Within r²SCAN+rVV10, initially bare W(110), after adsorbing 10.6 S per nm² (0.85 nm² cell) (remark: from a provisional projection) is found to have a mean S-W ICOHP (added S bonded to 3 W) of -3.56 eV and a mean S-W bond order ICOBI (added S bonded to 3 W) of 0.59.